formula; symmetry; theory; bulk elastic modulus [GPa]
CaZrSi₂O₇; #5; r²SCAN; 147
Sc₆GeTe₅; #12; r²SCAN+rVV10; 68
Sr₃Al₂O₆; #167; r²SCAN; 103
CuAsS₂; #62; r²SCAN; 36